Computed values

| crystal | space group | system | theory | remark | result | measured |
|---|---|---|---|---|---|---|
| InGeSe3 | R-3, no. 148 | - | r2SCAN+rVV10 | - | net spin moment 0.0 μB per atom | - |
| Zr6RuSb2 | P-62m | - | r²SCAN | - | net spin moment 0.0 μB per atom | - |
| In2Ca4O | I41/amd, no. 141 | (112) face | r2SCAN+rVV10 | - | surface energy σ 0.9 J/m² | - |
| Sr2SBr2 | P-3m1 | - | an optimally tuned hybrid (PBE-based, with a spin-orbit correction) | - | computed band gap indirectness (E_dir − Eg) from the optimally tuned hybrid 0.51 eV | - |
| rock-salt TaC | Fm-3m | (100) surface | the study of adsorption in HSE06+D4 (starting from r2SCAN's structures) | - | energy of adsorption of hydrogen from D4-corrected HSE06 0.00 eV | - |
| Mo2EuCsO8 | Pccm, no. 49 | - | r²SCAN | the magnetic order is undecided | maximum atomic magnetic moment μ_max 5.93 Bohr magnetons; magnetization 0.35 T; magnetic energy difference ΔE = E_other − EFM (lowest-energy other order) 0.0 meV per magnetic atom | - |
| RuZr2 | P4/mmm, no. 123 | - | r²SCAN | - | G-modulus 69 GPa; Young's modulus 178 GPa | - |
| Ba2Ga6O11 | Pnnm | - | r²SCAN | - | bulk modulus 113 GPa | - |
| Ta2Sr2O7 | Cmcm, no. 63 | - | r2SCAN+rVV10 | - | computed band gap 3.5 eV | band gap = 4.6 eV (powder) |
| V2MnBaNa2O8 | P-3, no. 147 | - | r2SCAN+U | - | bulk modulus 74 GPa | - |
| LiBa4CaSi8B4O28 | Fmm2 | (011) surface | PBEsol | - | surface energy σ 0.8 J/m² | - |
| BeCaO2 | P3121, no. 152 | - | HSE06 | - | computed Eg (direct) 7.08 eV | - |